Compound; Method; Insertion barrier height [kJ mol⁻¹]
pathway for CF2 insertion into the H3Si-OH bond; CCSD(T) (Psi4, jul-cc-pV(D+d)Z); 49.34